DFT results

DFT-r2SCAN run on amorphous HfO₂ covered by BeNb (remark: a learned potential made the glass) finished: workfunction of the detached gate metal = 3.90 eV, ideal work of separation with unrelaxed surfaces = 3.16 J/m²